First-principles data

r2SCAN predicts that the (331) surface of VMnCoGa in F-43m has a surface energy γ of 1.99 J/m².